Computed values

ClNdTe in P4/nmm, No. 129 (at 600 K) was studied in r²SCAN+rVV10, where its cubic anharmonic force as a percentage of the harmonic force at classical thermal displacements equals 23, its four-phonon share of heat-carrying phonon scattering in per cent equals 13 and its 100 × κ_C/(κ_P + κ_C) equals 7. ordered In₀.₅Al₀.₅P in P-4m2, No. 115 (at 600 K) was studied in r²SCAN, where its cubic anharmonic force as a percentage of the harmonic force at classical thermal displacements equals 22, its four-phonon share of heat-carrying phonon scattering in per cent equals 14 and its 100 × κ_C/(κ_P + κ_C) equals 1. Ba₂AuAs (barium gold arsenide) in Fm-3m, No. 225 (at 300 K) was studied in r²SCAN+rVV10, where its cubic anharmonic force as a percentage of the harmonic force at classical thermal displacements equals 23, its four-phonon share of heat-carrying phonon scattering in per cent equals 14 and its 100 × κ_C/(κ_P + κ_C) equals 8. intermetallic BaCaSn in Pnma, No. 62 (at 600 K) was studied in r²SCAN, where its cubic anharmonic force as a percentage of the harmonic force at classical thermal displacements equals 27, its four-phonon share of heat-carrying phonon scattering in per cent equals 17 and its 100 × κ_C/(κ_P + κ_C) equals 13. Within r²SCAN+U, SnVO₄ (tin vanadium oxide) in Cmmm, No. 65 (at 300 K) is found to have a cubic anharmonic force as a percentage of the harmonic force at classical thermal displacements of 13, a four-phonon share of heat-carrying phonon scattering in per cent of 6 and a 100 × κ_C/(κ_P + κ_C) of 2. Within r²SCAN+U, MgNiO2 in R-3m (at 600 K) is found to have a cubic anharmonic force as a percentage of the harmonic force at classical thermal displacements of 23, a four-phonon share of heat-carrying phonon scattering in per cent of 13 and a 100 × κ_C/(κ_P + κ_C) of 4. LaO₆SbSr₂ in P2₁/c, No. 14 (at 600 K) was studied in r²SCAN, where its cubic anharmonic force as a percentage of the harmonic force at classical thermal displacements equals 21, its four-phonon share of heat-carrying phonon scattering in per cent equals 20 and its 100 × κ_C/(κ_P + κ_C) equals 40. Within r²SCAN, Ca₂Zr₃O₈ (calcium zirconium oxide) in C2/m, No. 12 (at 300 K) is found to have a cubic anharmonic force as a percentage of the harmonic force at classical thermal displacements of 15, a four-phonon share of heat-carrying phonon scattering in per cent of 4 and a 100 × κ_C/(κ_P + κ_C) of 6. Na₂PtSe₂ (sodium platinum selenide) in Cmc2₁, No. 36 (at 300 K) was studied in r²SCAN, where its cubic anharmonic force as a percentage of the harmonic force at classical thermal displacements equals 23, its four-phonon share of heat-carrying phonon scattering in per cent equals 16 and its 100 × κ_C/(κ_P + κ_C) equals 8. Within r²SCAN+U, Mn₃SnO₈ (manganese tin oxide) in P6₃mc, No. 186 (at 600 K) is found to have a cubic anharmonic force as a percentage of the harmonic force at classical thermal displacements of 18, a four-phonon share of heat-carrying phonon scattering in per cent of 4 and a 100 × κ_C/(κ_P + κ_C) of 4. Within r²SCAN, B₂F₃Gd₃O₆ in C2/c, No. 15 (at 300 K) is found to have a cubic anharmonic force as a percentage of the harmonic force at classical thermal displacements of 13, a four-phonon share of heat-carrying phonon scattering in per cent of 9 and a 100 × κ_C/(κ_P + κ_C) of 23. BiGaTe (bismuth gallium telluride) in Pm, No. 6 (at 300 K) was studied in r²SCAN+rVV10, where its cubic anharmonic force as a percentage of the harmonic force at classical thermal displacements equals 18, its four-phonon share of heat-carrying phonon scattering in per cent equals 11 and its 100 × κ_C/(κ_P + κ_C) equals 1.